Computed values

RhFeMgO4 in No. 74 by r2SCAN+U => calculated density 5.49 g/cm^3, energy above the convex hull of competing phases -11 meV atom⁻¹